Q: What does HSE06 give for threefold-coordinated F in 2 nm HfO$_2$ on 1.205 nm SiO$_2$ with a +0.4 V dipole?
A: The binding energy E$_b$ is 0.000 eV.